Computed values

At the DFT-PBEsol level, Na2MgGeO4 (space group I-4) shows a frequency of the most intense Raman mode above 50 cm⁻¹ of 734 cm-1, a Raman scattering efficiency of the strongest peak above 50 cm⁻¹ of 70.8 10⁻⁹ per cm and steradian, a differential Raman cross-section per unit volume summed over all non-LO lines above 50 cm⁻¹ of 146.4 10⁻⁹ per cm and steradian, an area fraction of the most intense Raman band among all bands above 50 cm⁻¹ (excluding longitudinal modes) of 48 % and a frequency of the highest optical mode at q = 0 neglecting LO–TO splitting of 734 cm-1.

According to DFT-PBEsol, KNaMgTiO4 (space group I-4, No. 82) has a frequency of the most intense Raman mode above 50 cm⁻¹ of 756 cm-1, a Raman scattering efficiency of the strongest peak above 50 cm⁻¹ of 86.6 10⁻⁹ per cm and steradian, a differential Raman cross-section per unit volume summed over all non-LO lines above 50 cm⁻¹ of 200.6 10⁻⁹ per cm and steradian, an area fraction of the most intense Raman band among all bands above 50 cm⁻¹ (excluding longitudinal modes) of 43 % and a frequency of the highest optical mode at q = 0 neglecting LO–TO splitting of 756 cm-1.